Computed values

Task: estimate the HSE result for tetragonal Pb$_4$GeTe$_5$(110) surface (I4) (film thickness 21.3 Å).
Answer: surface energy 0.21 J/m^2

Task: estimate the GGA-PBEsol result for the (100) surface of SrIr2Si2 (P4/nmm) (6.2 Å film).
Answer: surface energy 1.46 J/m^2

Q: What does BEEF-vdW give for monoclinic Sr$_3$In$_4$Ge$_2$(010) surface (C2/m) (film thickness 4.6 Å) (remark: doubtful: it includes the strain energy of another functional's geometry)?
A: The surface energy is 0.63 J/m^2.

Q: What does r²SCAN give for rhombohedral KRuO$_3$(10$\bar{1}$1) surface (R$\bar{3}$m) (film thickness 8.9 Å)?
A: The surface energy is 0.48 J/m^2.

Q: What does r²SCAN give for tetragonal Zr$_4$TaN$_4$(001) surface (I4/m) (film thickness 9.2 Å)?
A: The surface energy is 1.68 J/m^2.

Q: What does HSE give for monoclinic RhNiCu$_2$(010) surface (C2/m) (film thickness 7.7 Å) (remark: doubtful: it includes the strain energy of another functional's geometry)?
A: The surface energy is 1.14 J/m^2.

Q: What does optB88-vdW give for trigonal Sc$_2$ZrN$_3$(10$\bar{1}$0) surface (P$\bar{3}$m1) (film thickness 8.3 Å) (remark: doubtful: it includes the strain energy of another functional's geometry)?
A: The surface energy is 3.10 J/m^2.

Q: What does r²SCAN give for tetragonal Ba$_2$TiSe$_4$(100) surface (I4/mmm) (film thickness 12.3 Å)?
A: The surface energy is 0.45 J/m^2.